{"formula": "an intermediate of the gas-phase ligand exchange InF3 + Al(CH3)2Cl → InClF2 + Al(CH3)2F", "case": "singlet, with both the old and the new bonds", "xc": "ωB97X-D3(BJ)", "In-F distance (bond that the reaction breaks) [Å]": 2.12, "In-F Mayer bond order (bond that the reaction breaks)": 0.33, "Al-Cl distance (bond that the reaction breaks) [Å]": 2.40, "Al-Cl Mayer bond order (bond that the reaction breaks)": 0.53, "In-Cl distance (bond that the reaction forms) [Å]": 2.40, "In-Cl Mayer bond order (bond that the reaction forms)": 0.61}
{"formula": "reaction Ru(tmm)(CO)3* → Ru(CO)3* + tmm* on Ru(0001) precovered with 10.1 H per nm²", "case": "1.59 nm² cell, tmm: trimethylenemethane", "xc": "optB88-vdW//rev-vdW-DF2", "remark": "the same calculation in rev-vdW-DF2 missed its lab check on clean surfaces' barriers; the search may have missed a lower arrangement of the layer; DFT didn't follow the whole path; the clean surface's value is doubtful", "energy of the transition state less that on the clean surface, both relative to the gas [eV]": 0.68}
{"formula": "reaction Ti(N(CH3)2)2Cl* → Ti(N(CH3)2)Cl* + N(CH3)2* on Si-terminated C54-TiSi2(111)", "xc": "r2SCAN+rVV10//rev-vdW-DF2", "remark": "the same calculation in rev-vdW-DF2 missed its lab check", "activation barrier from the adsorbed reactant [eV]": 0.06}
{"formula": "3C-SiC", "case": "ruthenium replacing carbon, neutral, defect concentration 1 × 10²⁰ cm⁻³", "xc": "r2SCAN + T-matrix and Boltzmann transport", "remark": "this method missed its lab check; may not be converged in the phonon mesh", "lattice thermal conductivity at 300 K (free paths limited by boundaries to 20 nm) [W/(m K)]": 28.8, "lattice thermal conductivity at 300 K (free paths limited by boundaries to 100 nm) [W/(m K)]": 62.7, "lattice thermal conductivity at 300 K (free paths limited by boundaries to 1000 nm) [W/(m K)]": 103}
{"formula": "bare Mo(110)", "case": "reaction [C6H5N]H* + AlEt3 → [C6H5N]AlEt2* + C2H6 (AlEt3 = triethylaluminium) at a full inhibitor layer of aniline (bound by aniline → C6H6N* + ½ H2; 2.6 per nm²), 1.54 nm² cell", "xc": "r2SCAN+rVV10", "Bader charge of the reacting N atom at the transition state [e]": -1.47, "Bader charge of the reacting H atom at the transition state [e]": 0.30, "Bader charge of the reacting Al atom at the transition state [e]": 2.39, "Bader charge of the reacting C atom at the transition state [e]": -0.49}
{"formula": "fluorosilicate glass (SiOF) with 7% F", "xc": "PBEsol on r2SCAN+rVV10 cells", "remark": "the glass is a bond-switching model", "calculated gap with tail states [eV]": 5.86}
{"formula": "cubic Y2O3", "sg": "Ia-3", "case": "Ba on Y's site, on the 8a site with 6 O neighbours at a mean 2.28 Å, with the pure elements as reservoirs", "xc": "HSE06", "remark": "a hybrid suits this metal reservoir poorly; not checked against measurements", "formation energy with Fermi level in mid gap [eV]": 4.14, "most stable charge with Fermi level in mid gap [e]": -1, "formation energy with Fermi level at valence band top (charge +1) [eV]": 5.69, "formation energy with Fermi level at valence band top (charge 0) [eV]": 6.20, "formation energy with Fermi level at valence band top (charge -1) [eV]": 6.97}
{"formula": "SiMe3F adsorbed on amorphous Al2O3 with 7.2 OH per nm²", "case": "coverage 0.90 per nm², intact", "xc": "HSE06-D3//r2SCAN+rVV10", "remark": "not checked against measurements; one small patch, and a learned potential made the glass; the surface is metastable, as it has a lower form", "adsorption energy (negative if bound) [eV]": -0.85}
{"formula": "gaseous Ge(OMe)", "case": "name: methoxogermanium", "xc": "ωB97M-V//ωB97X-D3(BJ)", "Ge 4p share of the orbital emptied by vertical ionization [%]": 92, "root-mean-square radius of the orbital emptied by vertical ionization [Å]": 1.7}
{"formula": "product complex of the gas-phase reaction Al(CH3CH(CH3)O)(CH3)2 + Si(OCH3)(OSiH3)3 → Al(CH3O)(CH3)2 + Si(OSiH3)3(OCH(CH3)2)", "case": "singlet; second reactant: a molecular model of a methoxy group; surface modeled: silica", "xc": "ωB97M-V//ωB97X-D3(BJ)", "remark": "not checked against measurements", "enthalpy at 298 K relative to the separated reactants [kJ/mol]": -111.7}
{"formula": "polar orthorhombic (Pca21) HfO2 with Y on 6.25% of the cation sites and F on 3.12% of the anion sites", "case": "0 GPa, one Hf30Y2O62F2 quasirandom supercell, spatially uniform +P to −P switching, cross-plane oxygen motion through Pbcm", "xc": "r2SCAN+rVV10", "remark": "this method missed its lab check; real films switch at far lower fields", "intrinsic coercive field from the path's steepest slope (forward) [MV/cm]": 17.1, "intrinsic coercive field from the path's steepest slope (backward) [MV/cm]": 17.1}
{"formula": "pristine monoclinic HfO2(-111)", "case": "surface Hf atom (bonded to 6 O, and to Br of the adsorbate; 1.3 Å below the adsorbate-free surface's top heavy atom) beside reacted HBr (split into Br (on Hf) and H (on O)), adsorption density 0.76 nm⁻²", "xc": "r2SCAN ΔSCF on r2SCAN+rVV10 geometries", "remark": "its lab check passed, but had no case like this; its calibration, in a metal, may not carry over; other products may be lower; less sure for a transition metal in a compound", "core-level Hf 4f7/2 binding energy (from the vacuum level of the adsorbate-free surface, calibrated to one measured line) [eV]": 21.65}
{"formula": "reactant complex of the gas-phase ligand exchange Cu(iPr-amd) + SiH3N(CH3)2 → Cu(N(CH3)2) + SiH3N(C(CH3)(NCH(CH3)2))(CH(CH3)2)", "case": "singlet; iPr-amd: N,N'-diisopropylacetamidinate", "xc": "PW6B95-D3(BJ)//ωB97X-D3(BJ)", "remark": "not checked against measurements", "enthalpy at 298 K relative to the separated reactants [kJ/mol]": -110.9}
{"formula": "an O vacancy near the interface of SiO2 on Si3N4", "case": "0.4 Å into the amorphous SiO2 from interface 1, at a site bonded to 2 Si", "xc": "HSE06", "remark": "one site in one model; one charge is only metastable; this method missed its lab check", "transition level above valence band of amorphous Si3N4 (+1/0) [eV]": -0.46, "transition level below conduction band of amorphous Si3N4 (+1/0) [eV]": 4.90, "transition level above valence band of amorphous SiO2 (+1/0) [eV]": 1.96, "transition level below conduction band of amorphous SiO2 (+1/0) [eV]": 5.51}
{"formula": "V_O in a-In-Ga-Zn-O (In:Ga:Zn = 2:1:1)", "case": "171-atom supercell, sample 8, E_F at the CBM, referenced to ½O2", "xc": "HSE06 (relaxed in HSE06)", "remark": "a learned potential made the glass; not checked against measurements", "lowest formation energy plus long-range migration barrier (charge +2) [eV]": 3.33}
{"formula": "breaking of the germanium–silicon bond of Ge(OSiH3)3-SiH3, a cluster mimicking SiGe covered by its native oxide, by the HF2⁻ ion in water", "case": "1 M etchant, 3 more waters treated explicitly, associative channel", "xc": "ωB97M-V/SMD//B3LYP-D4", "remark": "this method missed its lab check; B3LYP-D4 and ωB97M-V disagree, so the saddle may be misplaced; ωB97M-V's barriers for Ge and SiGe are far above those from measured etch rates", "gas-phase electronic part of the Gibbs energy barrier at 25 °C [kJ/mol]": 42.2, "continuum solvation part of the Gibbs energy barrier at 25 °C [kJ/mol]": 50.3, "zero-point part of the Gibbs energy barrier at 25 °C [kJ/mol]": 9.1, "thermal enthalpy part of the Gibbs energy barrier at 25 °C [kJ/mol]": -3.9, "entropic (-TΔS) part of the Gibbs energy barrier at 25 °C [kJ/mol]": 67.0}
{"formula": "Ag on Ta's site in amorphous Ta50Si20N30", "case": "mean over sites", "xc": "r2SCAN", "remark": "not checked against measurements; a learned potential made the glass", "substitution energy (against bulk Ag and bulk Ta) [eV]": 2.35}
{"formula": "amorphous InGaZnO4 quenched at 3 K/ps", "case": "O atom (bonded to 1 In, 2 Ga and 1 Zn; 4.00 Å from the defect) at interstitial H (charge -1; as a hydroxyl; nearest metals Zn at 2.2 Å, In at 2.6 Å, Ga at 2.6 Å, In at 2.7 Å and In at 2.8 Å)", "xc": "HSE06 on r2SCAN geometries", "remark": "such values missed their lab check; a learned potential made the glass; metals trap two of the electrons, and in HSE06 such forms are almost never as stable as charge +1; includes a lasting rearrangement of the glass", "quadrupole coupling C_Q of ¹⁷O [MHz]": -2.35}
{"formula": "H-decorated O vacancy near the interface of amorphous Al2O3 on amorphous InGa3Zn2O8", "case": "in the amorphous InGa3Zn2O8, 4.9 Å away from interface 1", "xc": "HISS", "remark": "one site in one model; a metastable level in HSE06; the passivant doesn't stay bonded at the defect; the same calculation in HSE06 missed its lab check", "transition level above valence band of amorphous InGa3Zn2O8 (+2/+1) [eV]": 2.81}
{"formula": "GaN (wurtzite), Lu content 8.33% of cation sites", "case": "film orientation (0001), 0% biaxial strain, Ga44Lu4N48 simulation cell, one quasi-random structure", "xc": "LDA", "remark": "the same calculation in r2SCAN+rVV10 missed its lab check", "optical permittivity perpendicular to c": 5.83, "optical permittivity along c": 6.00}
{"formula": "amorphous phase of In-Ga-Zn-O with 4:2:3 cation stoichiometry", "case": "O atom (of a hydroxyl; neighbours In at 2.11 Å (which has 6 O), In at 2.24 Å (6 O); H at 0.983 Å; 0.98 Å from the defect) at interstitial H (charge -1; as a hydroxyl; nearest metals In at 2.4 Å, In at 2.5 Å, Ga at 2.9 Å, Ga at 2.9 Å and In at 3.1 Å)", "xc": "LAK on r2SCAN geometries", "remark": "such values missed their lab check; a learned potential made the glass; it may ionize in a larger cell; metals trap two of the electrons, and in HSE06 such forms are almost never as stable as charge +1; includes a lasting rearrangement of the glass", "quadrupole coupling C_Q of ¹⁷O [MHz]": 5.98, "field-gradient asymmetry η": 0.84}
{"formula": "pristine Pd(111)", "case": "surface Pd atom (bonded to 9 Pd, and to Cl and Mo of the adsorbate; 0.1 Å above the adsorbate-free surface's top heavy atom) beside the adsorbed product of the step MoO2Cl2 → MoO2Cl* + Cl*, adsorption density 0.95 nm⁻²", "xc": "RPBE ΔSCF on r2SCAN+rVV10 geometries", "remark": "its lab check passed, but had no case like this; the product may have lower forms", "core-level Pd 3d5/2 binding energy (from the Fermi level, calibrated to one measured line) [eV]": 335.22, "core-level Pd 3d5/2 binding-energy shift (relative to the substrate's own line) [eV]": 0.13}
{"formula": "LuAu4", "sg": "I4/m", "case": "crystal structure from r2SCAN", "xc": "HSE06", "product ρλ of resistivity and mean free path (constant mean free path, along a) [×10⁻¹⁶ Ω m²]": 16.7, "product ρλ of resistivity and mean free path (constant mean free path, along c) [×10⁻¹⁶ Ω m²]": 15.5, "product ρλ of resistivity and mean free path (constant mean free path, from the conductivity's mean over directions) [×10⁻¹⁶ Ω m²]": 16.3}
{"formula": "Al0.67Sc0.33N (wurtzite), Gd content 8.33% of cation sites", "case": "zero pressure, single Al28Sc16Gd4N48 SQS realization, uniform (no nucleation or domain walls) switching through the layered hexagonal structure", "xc": "r2SCAN", "spontaneous polarization (half the charge switched along c) [μC/cm²]": 103.4}